DFT results

## BN, ultrathin sheet
PBEsol results
calculated minimum direct energy gap: 4.632 eV